{"formula": "Al₂TeSe₄", "sg": "I4/m", "case": "Se_Te⁰, supercell of 28 atoms", "xc": "r2SCAN", "mean radial shift ⟨Δr⟩ of the defect's first neighbours (negative if inward) [angstrom]": -0.145, "largest displacement magnitude among host-lattice atoms [angstrom]": 0.145}
{"formula": "CuMg₂As₂O₈", "sg": "P1̄", "case": "Cu_As⁰, supercell of 26 atoms", "xc": "r2SCAN", "mean radial shift ⟨Δr⟩ of the defect's first neighbours (negative if inward) [angstrom]": 0.109, "largest displacement magnitude among host-lattice atoms [angstrom]": 0.213}